Calculated properties

- monoclinic Ti<sub>3</sub>Te<sub>4</sub> (space group C2/m, #12): r2SCAN+rVV10 energy of formation -0.88 eV/atom
- hexagonal LaIr<sub>3</sub>B<sub>2</sub> (space group P6/mmm, #191): r2SCAN energy of formation -0.71 eV/atom
- orthorhombic BiMoO<sub>4</sub> (space group Cmcm, #63): r2SCAN energy of formation -1.83 eV/atom
- orthorhombic potassium gadolinium double molybdate (space group Pbcn, #60): r2SCAN energy of formation -2.62 eV/atom